Simulation summary

According to DFT-PBEsol, SnHf3CGe3 (space group P3m1) (lattice parameters set to SnPb3CGe3 values) (remark: without LO-TO splitting) has a top optical phonon of 612 cm-1.